Computed values

Compound  System  Functional  Remark  Result
uncoated rutile-phase TiO2(110)  ordered monolayer of the phosphonic acid C4H11O3P (R-PO(OH)2 → RPO3H* + H*, R = butyl, H* on a surface anion), 3.49 molecules per nm², 2 per cell  r2SCAN+rVV10 on rev-vdW-DF2 geometries  not checked against measurements; sensitive to the slab's thickness; protons moved, so the layer isn't quite the equation's product  grafting energy per molecule from the vapour onto the ungrafted surface (favourable when negative) -2.85 eV
bare (001)-oriented monoclinic HfO2 surface  ordered monolayer of the sulfonic acid C10H5F17O3S (R-SO3H → RSO3* + H*, R = 1H,1H,2H,2H-perfluorodecyl, H* on a surface anion), 1.9 molecules per nm², 1 per cell  rev-vdW-DF2  not checked against measurements; the surface may rebuild to a lower form; includes a rearrangement of the surface  grafting energy per molecule from the vapour onto the ungrafted surface (favourable when negative) -3.81 eV; monolayer formation energy per unit area from the uncoated surface and the gas (negative if favourable) -7.2 eV/nm²
bare tetragonal SrTiO3(001), TiO2-ended  ordered monolayer of the phosphonic acid C12H27O3P (R-PO(OH)2 → RPO3H* + H*, R = dodecyl, H* on a surface anion), 3.3 molecules per nm², 1 per cell  r2SCAN+rVV10 on rev-vdW-DF2 geometries  not checked against measurements  grafting energy per molecule from the vapour onto the ungrafted surface (favourable when negative) -4.39 eV
clean AlN(10-10) surface  ordered monolayer of the carboxylic acid C13H26O2 (R-COOH → RCOO* + H*, R = dodecyl, H* on a surface anion), 4.32 molecules per nm², 2 per cell  BEEF-vdW on rev-vdW-DF2 geometries  not checked against measurements  grafting energy per molecule from the vapour onto the ungrafted surface (favourable when negative) -4.63 eV